DFT results

Hf3CN2 in P-3m1, no. 164, V_{Hf} (q = 0) center (next to 3 C and 3 N), supercell of 24 atoms by GGA-PBE => mean outward shift of the defect site's first shell of neighbours 0.095 Å, largest shift of a host atom 0.123 Å